Relaxed structures from a DFT study of Br on Sb's site in Al2SbAs (P-4m2)

They can include metastable forms and reference structures, such as a clean host or a free molecule. Learned potentials proposed many of the starting structures, and made any amorphous part.

A periodic cell (Al24As12BrSb11, charge +2), relaxed in r2SCAN+rVV10:
48
Lattice="-4.1789 -8.3578 -5.9181 4.1789 -8.3578 5.9181 -8.3578 4.1789 5.9181" pbc="T T T"
As -2.09 -10.422 -2.944
As -6.303 -6.299 -2.932
As -2.095 -6.298 -2.941
Al -2.125 -12.531 -1.582
Al -6.306 -4.174 -1.588
Al -2.156 -4.185 -1.582
Al -6.269 -8.366 -1.548
Al -2.12 -8.363 -1.538
Sb -4.194 -12.519 0.02
Sb -0.002 -8.362 0.018
Sb -8.409 -4.183 0.042
Sb -4.229 -4.195 0.025
Sb -0.022 -4.177 -0.028
Sb -4.199 -8.36 0.054
Al -4.184 -10.452 1.629
Al -0.017 -10.456 1.613
Al -8.362 -6.293 1.604
Al -4.187 -6.27 1.63
Al -0.015 -6.271 1.613
Al -8.365 -2.065 1.597
Al -4.208 -2.111 1.608
Al -0.023 -14.483 1.721
Al -0.019 -2.237 1.717
As -2.093 -10.454 2.978
As -6.313 -10.433 2.964
As -6.287 -6.264 2.968
As -2.086 -6.268 2.974
As -6.292 -2.09 2.965
As -2.116 -2.065 2.973
Al -6.186 -12.529 4.23
Al 1.964 -8.359 4.231
Al -2.055 -8.359 4.318
Al -6.24 -8.344 4.318
Al -6.292 -4.178 4.314
Al -2.085 -4.185 4.321
Al -6.273 -0.008 4.313
Sb -8.352 -8.369 5.89
Sb -4.152 -8.358 5.914
Sb -4.192 -4.169 5.89
Sb -4.202 -0.001 5.92
Sb 0.022 -8.352 5.977
Al -4.192 -6.253 7.468
Al -0.023 -6.234 7.527
Al -4.192 -2.099 7.483
As -6.25 -6.286 8.878
As -2.14 -6.275 8.879
As -6.25 -2.075 8.884
Br -4.195 -4.176 11.798

A periodic cell (Al24As12BrSb11), relaxed in r2SCAN+rVV10:
48
Lattice="-4.1789 -8.3578 -5.9181 4.1789 -8.3578 5.9181 -8.3578 4.1789 5.9181" pbc="T T T"
Br -4.195 -8.322 -4.962
Al -4.181 -6.084 -3.951
As -2.026 -10.474 -2.817
As -6.361 -6.219 -2.848
As -2.028 -6.206 -2.807
Al -2.029 -12.606 -1.539
Al -6.308 -8.345 -1.548
Al -2.078 -8.342 -1.509
Al -6.534 -4.13 -1.505
Al -2.164 -4.097 -1.504
Sb -8.843 -4.165 -0.122
Sb -4.153 -12.549 0.008
Sb -4.201 -8.346 0.028
Sb -4.336 -4.161 0.021
Sb -0.027 -4.031 0.037
Al -8.446 -6.21 1.52
Al -8.447 -2.109 1.509
Al -4.184 -2.023 1.544
Al -4.171 -10.454 1.597
Al 0.008 -10.508 1.579
Al -4.205 -6.252 1.621
Al 0.012 -6.21 1.592
Al -0.005 -2.214 1.945
As -6.312 -10.44 2.865
As -6.341 -6.261 2.916
As -6.331 -2.082 2.88
As -2.077 -10.47 2.957
As -2.074 -6.267 2.956
As -2.174 -2.118 3.065
Al -6.951 -12.576 4.021
Al 2.78 -8.391 4.053
Al -6.227 -8.387 4.241
Al -6.357 0.014 4.233
Al -1.854 -8.374 4.302
Al -6.291 -4.165 4.269
Al -2.11 -4.227 4.378
Sb -4.064 -8.418 5.772
Sb 0.424 -8.377 5.761
Sb -4.277 0.048 5.848
Sb -8.269 -8.489 5.941
Sb -4.23 -4.204 5.913
Sb -8.327 -4.172 5.958
Al -4.199 -6.385 7.397
Al 0.039 -6.346 7.427
Al -4.201 -2.027 7.412
As -2.109 -6.333 8.729
As -6.24 -6.333 8.815
As -6.23 -2.057 8.831

A periodic cell (Al24As12BrSb11, charge +1, atomic moments summing to 0.3 μB), relaxed in r2SCAN+rVV10 with forces of up to 0.22 eV/Å left:
48
Lattice="-4.1789 -8.3578 -5.9181 4.1789 -8.3578 5.9181 -8.3578 4.1789 5.9181" pbc="T T T"
Br -4.209 -8.337 -5.385
As -2.049 -10.443 -2.875
As -6.331 -6.258 -2.882
As -2.048 -6.253 -2.871
Al -2.078 -12.554 -1.55
Al -6.292 -8.357 -1.549
Al -2.087 -8.349 -1.523
Al -6.424 -4.151 -1.546
Al -2.162 -4.155 -1.53
Sb -8.636 -4.173 -0.058
Sb -4.183 -12.533 0.016
Sb 0.024 -8.358 0.037
Sb -4.196 -8.349 0.033
Sb -4.292 -4.177 0.027
Sb -0.021 -4.086 0.01
Al -8.405 -2.086 1.542
Al -0.004 -10.495 1.591
Al -4.167 -10.447 1.607
Al -4.198 -6.262 1.626
Al -8.403 -6.25 1.553
Al -0.009 -6.23 1.596
Al -4.199 -2.062 1.575
Al -0.009 -2.191 1.836
Al -0.008 -14.497 1.851
As -6.305 -10.413 2.906
As -6.318 -6.26 2.935
As -6.314 -2.091 2.914
As -2.081 -10.463 2.964
As -2.084 -6.266 2.962
As -2.151 -2.091 3.019
Al -6.517 -12.558 4.107
Al 2.296 -8.374 4.144
Al -6.233 -8.352 4.284
Al -1.962 -8.365 4.3
Al -6.291 -4.172 4.286
Al -2.104 -4.205 4.347
Al -6.313 -0.013 4.276
Sb -4.104 -8.38 5.84
Sb 0.214 -8.366 5.848
Sb -8.307 -8.449 5.92
Sb -4.213 -4.186 5.904
Sb -4.241 0.016 5.889
Al -4.189 -6.312 7.439
Al 0.022 -6.297 7.47
Al -4.196 -2.072 7.458
As -6.24 -6.333 8.844
As -2.109 -6.333 8.789
As -6.244 -2.043 8.855

A periodic cell (Al24As12BrSb11, charge +1, atomic moments summing to 0.2 μB), relaxed in r2SCAN+rVV10:
48
Lattice="-4.1789 -8.3578 -5.9181 4.1789 -8.3578 5.9181 -8.3578 4.1789 5.9181" pbc="T T T"
As -2.098 -10.418 -2.944
As -6.29 -6.292 -2.924
As -2.099 -6.299 -2.942
Al -2.131 -12.525 -1.598
Al -6.266 -8.365 -1.552
Al -6.295 -4.175 -1.588
Al -2.151 -4.19 -1.599
Al -2.112 -8.362 -1.544
Sb -4.192 -12.523 0.023
Sb -0.003 -8.361 0.03
Sb -8.398 -4.184 0.038
Sb -4.213 -4.189 0.028
Sb -4.194 -8.361 0.054
Al -4.185 -10.456 1.635
Al -0.014 -10.455 1.621
Al -8.367 -6.284 1.611
Al -4.189 -6.269 1.63
Al -0.015 -6.267 1.617
Al -8.369 -2.074 1.601
Al -4.202 -2.106 1.618
Al -0.024 -14.459 1.716
Al -0.019 -2.255 1.705
As -2.091 -10.457 2.979
As -6.314 -10.442 2.963
As -6.289 -6.266 2.97
As -2.089 -6.267 2.974
As -6.293 -2.092 2.965
As -2.105 -2.065 2.977
Al -6.184 -12.534 4.239
Al 1.936 -8.359 4.222
Al -2.053 -8.359 4.313
Al -6.253 -8.35 4.32
Al -6.297 -4.179 4.32
Al -2.079 -4.183 4.316
Al -6.27 -0.006 4.311
Sb -8.363 -8.355 5.886
Sb -4.156 -8.362 5.907
Br 4.15 -8.353 5.877
Sb -4.189 -4.172 5.887
Sb -8.378 -0.009 5.88
Sb -4.198 0.002 5.923
Sb 0.01 -8.351 5.982
Al -4.191 -6.258 7.471
Al -0.016 -6.237 7.543
Al -4.194 -2.101 7.487
As -6.248 -6.283 8.878
As -2.138 -6.271 8.877
As -6.253 -2.077 8.883

A periodic cell (Al24As12BrSb11, charge +1, atomic moments summing to 0.2 μB), relaxed in r2SCAN+rVV10:
48
Lattice="-4.1789 -8.3578 -5.9181 4.1789 -8.3578 5.9181 -8.3578 4.1789 5.9181" pbc="T T T"
As -2.118 -10.437 -2.966
As -6.32 -6.314 -2.921
As -2.1 -6.32 -2.943
Al -2.158 -12.548 -1.621
Al -6.275 -8.39 -1.557
Al -2.124 -8.389 -1.554
Al -6.312 -4.197 -1.591
Al -2.169 -4.211 -1.607
Sb -4.202 -8.385 0.047
Sb -0.016 -8.381 0.02
Sb -8.424 -4.204 0.028
Sb -4.228 -4.213 0.023
Al -4.2 -10.478 1.631
Al -0.031 -10.48 1.607
Al -8.379 -6.304 1.601
Al -4.202 -6.293 1.623
Al -0.034 -6.289 1.605
Al -8.374 -2.097 1.593
Al -4.209 -2.129 1.61
Al -0.032 -2.257 1.666
Al -0.037 -14.376 1.773
As -6.328 -10.469 2.958
As -2.104 -10.48 2.973
As -6.301 -6.29 2.964
As -2.102 -6.288 2.968
As 2.085 -6.287 2.956
As -6.3 -2.12 2.959
As -2.108 -2.084 2.96
Al -6.214 -12.566 4.231
Al 1.952 -8.387 4.225
Al -6.256 -8.377 4.311
Al -2.059 -8.382 4.309
Al -6.305 -4.206 4.316
Al -2.089 -4.202 4.308
Al -6.278 -0.033 4.304
Sb -8.384 -8.363 5.853
Sb -4.163 -8.384 5.903
Sb -4.197 -4.191 5.883
Sb -0.026 -4.185 5.935
Sb -8.392 -0.032 5.868
Sb -4.208 -0.021 5.918
Sb 0.009 -8.38 5.967
Al -4.205 -6.279 7.468
Al -0.034 -6.263 7.524
Al -4.211 -2.121 7.485
As -6.268 -6.306 8.866
As -2.148 -6.302 8.865
Br -4.218 -4.213 11.737

A periodic cell (Al48As24BrSb23, charge +2), relaxed in r2SCAN+rVV10:
96
Lattice="0 8.3578 11.8363 8.3578 -12.5367 0 8.3578 12.5367 0" pbc="T T T"
Sb 4.19 -4.187 -0.001
Sb 4.155 0.002 0.025
Sb 8.358 0.004 0.006
Sb 12.562 0.001 0.026
Sb 8.36 4.203 0.001
Al 8.359 -6.287 1.595
Al 4.192 -2.109 1.591
Al 8.358 -2.1 1.588
Al 12.524 -2.11 1.591
Al 4.195 2.114 1.593
Al 8.358 2.107 1.597
Al 12.521 2.114 1.593
Al 4.182 6.268 1.599
Al 8.358 6.293 1.6
Al 12.534 6.269 1.599
Al 8.359 -10.304 1.726
Al 8.358 10.303 1.72
As 6.269 -6.275 2.947
As 10.447 -6.275 2.949
As 6.268 -2.084 2.952
As 10.447 -2.084 2.953
As 2.106 2.059 2.972
As 6.267 2.095 2.963
As 10.448 2.096 2.962
As 14.61 2.059 2.971
As 6.27 6.278 2.955
As 10.445 6.278 2.954
As 6.255 10.478 2.967
As 10.46 10.477 2.967
Al 6.267 -4.18 4.3
Al 10.447 -4.18 4.301
Al 6.273 0.002 4.317
Al 10.441 0.003 4.316
Al 2.086 4.192 4.326
Al 6.274 4.19 4.323
Al 10.44 4.19 4.323
Al 14.63 4.192 4.325
Al 10.435 8.35 4.327
Al 6.279 8.35 4.328
Al 2.084 -0.004 4.377
Al 14.631 -0.003 4.377
Sb 8.357 -4.176 5.886
Sb 4.199 0.003 5.927
Sb 8.358 0.01 5.914
Sb 12.517 0.002 5.927
Sb 4.179 4.171 5.913
Sb 8.358 4.185 5.923
Sb 12.537 4.174 5.912
Sb 4.174 8.366 5.901
Sb 8.358 8.366 5.924
Sb 12.541 8.367 5.9
Sb 8.357 16.709 5.917
Sb 8.358 12.533 5.957
Al 8.357 -6.253 7.473
Al 8.36 -2.095 7.47
Al 4.181 2.092 7.52
Al 8.359 2.093 7.51
Al 12.536 2.094 7.517
Al 4.193 6.276 7.496
Al 8.358 6.274 7.516
Al 12.522 6.277 7.495
Al 4.19 10.441 7.51
Al 8.359 10.437 7.536
Al 12.527 10.442 7.51
Al 8.358 14.637 7.529
As 6.294 -2.079 8.869
As 10.423 -2.078 8.87
As 6.272 2.09 8.874
As 10.445 2.09 8.874
As 2.068 6.264 8.865
As 6.264 6.269 8.879
As 10.451 6.269 8.878
As 14.645 6.263 8.864
As 6.262 10.449 8.887
As 10.454 10.448 8.888
As 6.266 14.633 8.879
As 10.448 14.632 8.878
Al 2.202 8.361 10.134
Al 14.511 8.36 10.132
Al 6.243 0.013 10.239
Al 10.472 0.014 10.24
Al 2.118 4.174 10.239
Al 6.273 4.177 10.236
Al 10.441 4.177 10.236
Al 14.597 4.174 10.239
Al 6.263 8.357 10.235
Al 10.452 8.356 10.236
Al 6.276 12.543 10.24
Al 10.442 12.543 10.24
Br 8.358 -4.177 11.799
Sb 8.357 -0.031 11.802
Sb 8.357 4.159 11.831
Sb 12.524 4.17 11.834
Sb 4.19 12.547 11.832
Sb 12.528 12.547 11.834
Sb 8.358 16.747 11.796

A periodic cell (Al48As24BrSb23), relaxed in r2SCAN+rVV10:
96
Lattice="0 8.3578 11.8363 8.3578 -12.5367 0 8.3578 12.5367 0" pbc="T T T"
Sb 8.364 -8.489 0.01
Sb 8.36 -4.219 0.012
Sb 8.362 8.468 0.013
Br 8.351 12.522 0.908
Al 4.136 -2.034 1.512
Al 12.586 -2.034 1.512
Al 4.137 2.01 1.5
Al 12.582 2.014 1.498
Al 8.363 -6.337 1.586
Al 8.361 -2.085 1.573
Al 8.361 2.077 1.562
Al 4.186 6.255 1.577
Al 8.363 6.315 1.584
Al 12.538 6.254 1.575
Al 8.359 -10.313 1.914
Al 8.36 10.289 1.922
As 6.263 -6.273 2.943
As 10.458 -6.273 2.944
As 6.236 -2.072 2.894
As 10.486 -2.072 2.894
As 6.236 2.07 2.88
As 10.483 2.07 2.881
As 6.27 6.255 2.947
As 10.455 6.257 2.949
As 2.164 2.098 3.04
As 14.554 2.097 3.04
As 6.201 10.399 3.06
As 10.519 10.401 3.058
Al 6.269 -4.161 4.279
Al 10.456 -4.16 4.28
Al 6.252 0.008 4.262
Al 10.469 0.007 4.263
Al 6.263 4.145 4.28
Al 10.45 4.146 4.282
Al 2.144 4.206 4.346
Al 14.576 4.206 4.344
Al 2.104 -0.013 4.385
Al 14.617 -0.015 4.386
Al 6.242 8.293 4.38
Al 10.48 8.296 4.38
Sb 8.361 0.049 5.812
Sb 0.002 4.122 5.841
Sb 8.362 -4.168 5.877
Sb 4.212 -0.008 5.93
Sb 12.511 -0.006 5.932
Sb 4.22 4.172 5.936
Sb 8.355 4.172 5.889
Sb 12.5 4.176 5.934
Sb 4.147 8.334 5.937
Sb 8.361 8.334 5.934
Sb 12.578 8.337 5.937
Sb 8.361 12.501 5.958
Al 8.361 -6.336 7.413
Al 8.366 -2.012 7.412
Al 4.192 2.081 7.531
Al 8.36 2.084 7.484
Al 12.531 2.083 7.531
Al 4.186 6.252 7.533
Al 8.361 6.253 7.532
Al 12.536 6.255 7.534
Al 4.18 10.435 7.517
Al 12.55 10.438 7.521
Al 8.362 14.622 7.511
Al 8.366 10.402 7.558
As 6.313 -2.06 8.81
As 10.419 -2.058 8.808
As 2.059 6.213 8.808
As 14.665 6.215 8.809
As 6.293 2.084 8.883
As 10.428 2.082 8.881
As 6.266 6.266 8.898
As 10.454 6.266 8.899
As 6.256 10.423 8.898
As 10.471 10.419 8.901
As 6.28 14.622 8.883
As 10.443 14.622 8.882
Al 1.415 8.345 9.963
Al 15.317 8.344 9.965
Al 6.283 -0.023 10.219
Al 10.444 -0.024 10.219
Al 2.089 4.185 10.227
Al 6.273 4.171 10.245
Al 10.447 4.168 10.245
Al 14.631 4.186 10.228
Al 6.265 12.526 10.238
Al 10.46 12.526 10.234
Al 6.125 8.344 10.29
Al 10.594 8.341 10.295
Sb 3.79 8.344 11.658
Sb 12.93 8.347 11.661
Sb 4.173 4.172 11.827
Sb 12.547 4.172 11.827
Sb 8.359 8.352 11.792
Sb 4.167 12.519 11.822
Sb 12.558 12.519 11.815
Sb 8.365 12.563 11.828

A periodic cell (Al48As24BrSb23, charge +1, atomic moments summing to 0.3 μB), relaxed in r2SCAN+rVV10:
96
Lattice="0 8.3578 11.8363 8.3578 -12.5367 0 8.3578 12.5367 0" pbc="T T T"
Sb 8.364 -8.445 0.005
Sb 4.187 -4.184 0.006
Sb 8.364 -4.212 0.01
Sb 12.537 -4.185 0.004
Sb 4.188 4.185 -0.001
Sb 8.366 4.215 0.011
Sb 12.543 4.186 0.001
Sb 8.367 8.446 0.003
Br 8.342 12.534 0.528
Al 8.367 -6.314 1.601
Al 4.163 -2.075 1.568
Al 8.36 -2.096 1.59
Al 12.557 -2.079 1.571
Al 4.166 2.075 1.559
Al 8.362 2.099 1.587
Al 12.556 2.078 1.562
Al 4.189 6.267 1.603
Al 8.365 6.318 1.603
Al 12.541 6.268 1.605
Al 8.362 -10.348 1.818
Al 8.359 10.343 1.822
As 6.253 -2.074 2.934
As 10.466 -2.075 2.935
As 6.255 2.081 2.926
As 10.467 2.083 2.929
As 6.273 -6.272 2.958
As 10.457 -6.27 2.96
As 2.134 2.082 3.019
As 14.59 2.084 3.017
As 6.276 6.27 2.963
As 10.453 6.272 2.963
As 6.233 10.446 3.028
As 10.487 10.446 3.026
Al 6.267 -4.167 4.3
Al 10.457 -4.166 4.303
Al 6.263 0.008 4.302
Al 10.457 0.008 4.302
Al 2.116 4.2 4.346
Al 6.277 4.166 4.305
Al 10.45 4.17 4.308
Al 14.61 4.2 4.347
Al 2.101 -0.003 4.392
Al 14.625 0 4.391
Al 6.263 8.329 4.361
Al 10.462 8.33 4.361
Sb 8.361 -4.171 5.888
Sb 4.208 0.007 5.943
Sb 8.361 0.028 5.877
Sb 12.517 0.011 5.939
Sb 0.005 4.155 5.897
Sb 4.209 4.168 5.925
Sb 8.363 4.185 5.911
Sb 12.521 4.177 5.928
Sb 4.167 8.351 5.932
Sb 8.363 8.353 5.934
Sb 12.562 8.354 5.932
Sb 8.364 12.522 5.964
Al 8.365 -6.281 7.458
Al 8.368 -2.061 7.452
Al 4.193 2.094 7.539
Al 8.365 2.094 7.503
Al 12.537 2.097 7.537
Al 4.205 6.257 7.515
Al 8.362 6.266 7.527
Al 12.525 6.263 7.519
Al 4.198 10.449 7.514
Al 8.365 10.424 7.55
Al 12.536 10.447 7.521
Al 8.363 14.632 7.53
As 6.305 -2.045 8.842
As 10.433 -2.039 8.834
As 2.079 6.218 8.831
As 14.654 6.222 8.839
As 6.29 2.091 8.888
As 10.439 2.09 8.886
As 6.273 6.268 8.896
As 10.452 6.268 8.895
As 6.266 10.443 8.898
As 10.462 10.442 8.899
As 6.277 14.628 8.892
As 10.448 14.626 8.89
Al 1.935 8.357 10.048
Al 14.78 8.355 10.062
Al 6.267 0.008 10.248
Al 10.461 0.008 10.247
Al 2.107 4.173 10.247
Al 6.277 4.177 10.25
Al 10.447 4.176 10.248
Al 6.28 12.537 10.249
Al 10.45 12.537 10.249
Al 14.621 4.173 10.252
Al 6.211 8.355 10.261
Al 10.505 8.354 10.261
Sb 4.003 8.355 11.77
Sb 8.359 8.358 11.83
Sb 12.71 8.353 11.777

A periodic cell (Al24As12BrSb11, charge +1, atomic moments summing to 0.2 μB), relaxed in r2SCAN+rVV10:
48
Lattice="-4.1789 -8.3578 -5.9181 4.1789 -8.3578 5.9181 -8.3578 4.1789 5.9181" pbc="T T T"
As -2.092 -10.417 -2.957
As -2.09 -6.301 -2.957
As -6.276 -6.296 -2.935
Al -2.127 -12.522 -1.61
Al -6.254 -8.367 -1.561
Al -2.104 -8.362 -1.556
Al -6.278 -4.179 -1.599
Al -2.136 -4.194 -1.613
Sb -4.185 -12.525 0.015
Sb -4.182 -8.363 0.047
Sb 0.004 -8.361 0.015
Sb -8.38 -4.19 0.027
Sb -4.195 -4.191 0.016
Al -4.175 -10.459 1.628
Al -0.013 -10.453 1.607
Al -8.357 -6.286 1.604
Al -4.178 -6.269 1.621
Al -0.007 -6.268 1.603
Al -8.357 -2.078 1.59
Al -4.187 -2.11 1.61
Al -0.016 -14.474 1.693
Al -0.008 -2.228 1.674
As -2.082 -10.457 2.974
As -6.305 -10.449 2.962
As -6.277 -6.272 2.961
As -2.077 -6.27 2.966
As -6.28 -2.097 2.955
As -2.088 -2.066 2.965
Al -6.174 -12.539 4.242
Al 1.898 -8.354 4.195
Al -6.249 -8.354 4.313
Al -2.05 -8.358 4.309
Al -6.289 -4.184 4.31
Al -2.069 -4.183 4.305
Al -6.26 -0.014 4.307
Sb -8.363 -8.357 5.876
Sb -4.153 -8.362 5.902
Br 4.167 -8.355 5.906
Sb -4.179 -4.176 5.876
Sb -8.37 -0.005 5.874
Sb -4.185 -0.001 5.917
Sb 0.006 -8.347 5.987
Al -4.183 -6.258 7.466
Al -0.012 -6.23 7.544
Al -4.179 -2.106 7.478
As -6.247 -6.283 8.867
As -2.134 -6.273 8.879
As -6.246 -2.073 8.868

A periodic cell (Al24As12BrSb11, charge +2), relaxed in HSE06:
48
Lattice="-4.1789 -8.3578 -5.9181 4.1789 -8.3578 5.9181 -8.3578 4.1789 5.9181" pbc="T T T"
As -2.09 -10.426 -2.944
As -6.303 -6.294 -2.933
As -2.096 -6.295 -2.941
Al -2.122 -12.534 -1.575
Al -6.302 -4.173 -1.579
Al -2.148 -4.182 -1.578
Al -6.273 -8.364 -1.548
Al -2.118 -8.363 -1.539
Sb -4.194 -12.523 0.02
Sb -4.199 -8.358 0.046
Sb -0.002 -8.361 0.013
Sb -8.407 -4.185 0.04
Sb -4.22 -4.19 0.024
Sb -0.018 -4.177 -0.026
Al -4.182 -10.45 1.62
Al -0.021 -10.449 1.608
Al -8.361 -6.291 1.602
Al -4.19 -6.27 1.623
Al -0.019 -6.273 1.607
Al -8.366 -2.068 1.593
Al -4.21 -2.107 1.604
Al -0.024 -14.47 1.725
Al -0.02 -2.248 1.721
As -2.095 -10.456 2.98
As -6.308 -10.436 2.965
As -6.286 -6.268 2.972
As -2.09 -6.267 2.972
As -6.293 -2.09 2.967
As -2.117 -2.066 2.974
Al -6.174 -12.532 4.229
Al 1.956 -8.356 4.227
Al -2.064 -8.357 4.319
Al -6.242 -8.348 4.326
Al -6.288 -4.18 4.32
Al -2.088 -4.187 4.327
Al -6.271 -0.007 4.319
Sb -8.354 -8.364 5.896
Sb -4.156 -8.357 5.917
Sb -4.191 -4.171 5.895
Sb -4.203 0 5.923
Sb 0.018 -8.357 5.965
Al -4.191 -6.254 7.47
Al -0.021 -6.242 7.518
Al -4.19 -2.099 7.481
As -6.255 -6.284 8.878
As -2.134 -6.275 8.88
As -6.252 -2.074 8.881
Br -4.194 -4.177 11.801

A periodic cell (Al24As12BrSb11, charge +1, net moment 1 μB), relaxed in HSE06 with forces of up to 0.12 eV/Å left:
48
Lattice="-4.1789 -8.3578 -5.9181 4.1789 -8.3578 5.9181 -8.3578 4.1789 5.9181" pbc="T T T"
Br -4.211 -8.339 -5.363
As -2.056 -10.445 -2.876
As -6.328 -6.257 -2.885
As -2.056 -6.252 -2.873
Al -2.076 -12.557 -1.548
Al -6.294 -8.354 -1.545
Al -2.088 -8.349 -1.523
Al -6.411 -4.151 -1.543
Al -2.151 -4.152 -1.531
Sb -8.621 -4.175 -0.058
Sb -4.177 -12.534 0.016
Sb 0.02 -8.354 0.031
Sb -4.196 -8.347 0.029
Sb -4.277 -4.178 0.023
Sb -0.02 -4.092 0.015
Al -8.406 -2.09 1.543
Al -0.007 -10.485 1.589
Al -4.166 -10.444 1.598
Al -8.406 -6.25 1.554
Al -4.203 -6.263 1.62
Al -0.01 -6.234 1.595
Al -4.196 -2.068 1.573
Al -0.01 -14.492 1.845
Al -0.012 -2.197 1.832
As -6.3 -10.414 2.901
As -6.32 -6.262 2.941
As -6.312 -2.088 2.917
As -2.084 -10.463 2.964
As -2.088 -6.264 2.961
As -2.147 -2.091 3.022
Al -6.498 -12.558 4.102
Al 2.281 -8.373 4.138
Al -6.239 -8.358 4.29
Al -1.977 -8.364 4.304
Al -6.289 -4.172 4.292
Al -6.312 -0.008 4.282
Al -2.1 -4.205 4.353
Sb -4.117 -8.382 5.848
Sb 0.2 -8.371 5.847
Sb -8.314 -8.439 5.927
Sb -4.21 -4.186 5.904
Sb -4.24 0.017 5.892
Al -4.187 -6.311 7.437
Al 0.025 -6.298 7.463
Al -4.193 -2.072 7.453
As -6.242 -6.331 8.839
As -2.106 -6.334 8.785
As -6.242 -2.045 8.85

A periodic cell (Al24As12BrSb11), relaxed in HSE06:
48
Lattice="-4.1789 -8.3578 -5.9181 4.1789 -8.3578 5.9181 -8.3578 4.1789 5.9181" pbc="T T T"
Br -4.19 -8.326 -4.956
Al -4.181 -6.085 -3.949
As -2.017 -10.477 -2.821
As -6.364 -6.208 -2.847
As -2.019 -6.201 -2.814
Al -6.304 -8.34 -1.557
Al -2.04 -12.609 -1.539
Al -2.086 -8.34 -1.516
Al -6.532 -4.125 -1.495
Al -2.161 -4.096 -1.502
Sb -8.845 -4.163 -0.135
Sb -4.16 -12.559 0.016
Sb -4.204 -8.345 0.031
Sb -4.333 -4.156 0.025
Sb -0.019 -4.033 0.035
Al -8.442 -6.202 1.509
Al -8.438 -2.119 1.502
Al -4.188 -2.011 1.536
Al -4.168 -10.455 1.595
Al 0.004 -10.505 1.579
Al -4.205 -6.25 1.621
Al 0.006 -6.209 1.591
Al -0.004 -2.218 1.953
As -6.307 -10.443 2.866
As -6.344 -6.264 2.915
As -6.328 -2.082 2.882
As -2.077 -10.469 2.962
As -2.076 -6.276 2.962
As -2.182 -2.12 3.062
Al -6.955 -12.575 4.018
Al 2.78 -8.389 4.05
Al -6.227 -8.389 4.245
Al -6.348 0.018 4.232
Al -1.858 -8.379 4.316
Al -6.286 -4.167 4.268
Al -2.109 -4.23 4.377
Sb 0.429 -8.377 5.749
Sb -4.071 -8.417 5.78
Sb -4.27 0.045 5.849
Sb -8.276 -8.485 5.939
Sb -4.227 -4.202 5.918
Sb -8.33 -4.171 5.951
Al -4.2 -6.38 7.404
Al 0.038 -6.361 7.424
Al -4.201 -2.032 7.42
As -2.106 -6.327 8.729
As -6.246 -6.33 8.817
As -6.237 -2.061 8.829

A periodic cell (Al24As12BrSb11, charge +2), relaxed in DD-RSH-CAM:
48
Lattice="-4.1789 -8.3578 -5.9181 4.1789 -8.3578 5.9181 -8.3578 4.1789 5.9181" pbc="T T T"
As -2.09 -10.422 -2.942
As -6.304 -6.299 -2.931
As -2.096 -6.298 -2.941
Al -2.125 -12.531 -1.574
Al -6.306 -4.175 -1.579
Al -2.155 -4.186 -1.574
Al -6.269 -8.366 -1.54
Al -2.12 -8.363 -1.529
Sb -4.193 -12.518 0.018
Sb -0.001 -8.363 0.018
Sb -8.409 -4.183 0.042
Sb -4.229 -4.194 0.024
Sb -0.022 -4.177 -0.029
Sb -4.199 -8.361 0.052
Al -4.183 -10.452 1.621
Al -0.018 -10.457 1.605
Al -8.362 -6.294 1.597
Al -4.186 -6.27 1.62
Al -0.016 -6.27 1.605
Al -8.366 -2.065 1.59
Al -4.207 -2.111 1.599
Al -0.024 -14.482 1.713
Al -0.02 -2.237 1.709
As -2.093 -10.454 2.98
As -6.312 -10.433 2.964
As -6.285 -6.264 2.968
As -2.087 -6.269 2.974
As -6.291 -2.091 2.965
As -2.116 -2.064 2.974
Al -6.185 -12.529 4.239
Al 1.965 -8.359 4.239
Al -2.055 -8.359 4.327
Al -6.24 -8.344 4.325
Al -6.291 -4.178 4.323
Al -2.084 -4.186 4.329
Al -6.273 -0.008 4.32
Sb -8.352 -8.369 5.889
Sb -4.154 -8.358 5.913
Sb -4.192 -4.169 5.891
Sb -4.204 0 5.92
Sb 0.022 -8.352 5.975
Al -4.192 -6.253 7.462
Al -0.022 -6.234 7.518
Al -4.193 -2.099 7.476
As -6.251 -6.285 8.879
As -2.139 -6.274 8.88
As -6.251 -2.075 8.884
Br -4.194 -4.176 11.798

A periodic cell (Al24As12BrSb11, charge +1, net moment 1 μB), relaxed in DD-RSH-CAM with forces of up to 0.12 eV/Å left:
48
Lattice="-4.1789 -8.3578 -5.9181 4.1789 -8.3578 5.9181 -8.3578 4.1789 5.9181" pbc="T T T"
Br -4.21 -8.338 -5.367
As -2.056 -10.444 -2.877
As -6.328 -6.257 -2.886
As -2.056 -6.253 -2.874
Al -2.076 -12.557 -1.549
Al -6.294 -8.354 -1.546
Al -2.088 -8.349 -1.523
Al -6.414 -4.152 -1.543
Al -2.153 -4.153 -1.532
Sb -8.625 -4.175 -0.058
Sb -4.177 -12.534 0.017
Sb 0.021 -8.354 0.033
Sb -4.196 -8.347 0.029
Sb -4.28 -4.178 0.023
Sb -0.02 -4.089 0.014
Al -8.407 -2.09 1.543
Al -0.006 -10.487 1.59
Al -4.167 -10.444 1.601
Al -4.202 -6.263 1.622
Al -8.406 -6.25 1.554
Al -0.009 -6.232 1.596
Al -4.196 -2.067 1.573
Al -0.01 -14.5 1.842
Al -0.012 -2.189 1.828
As -6.301 -10.415 2.903
As -6.32 -6.262 2.94
As -6.312 -2.088 2.917
As -2.083 -10.463 2.965
As -2.087 -6.264 2.961
As -2.146 -2.09 3.02
Al -6.503 -12.559 4.106
Al 2.285 -8.374 4.141
Al -6.238 -8.358 4.289
Al -1.974 -8.364 4.303
Al -6.289 -4.172 4.29
Al -6.313 -0.009 4.281
Al -2.1 -4.204 4.351
Sb -4.115 -8.382 5.847
Sb 0.204 -8.371 5.848
Sb -8.312 -8.442 5.926
Sb -4.211 -4.186 5.904
Sb -4.241 0.017 5.892
Al -4.187 -6.311 7.438
Al 0.025 -6.299 7.465
Al -4.193 -2.072 7.454
As -6.241 -6.331 8.841
As -2.107 -6.333 8.787
As -6.241 -2.045 8.852
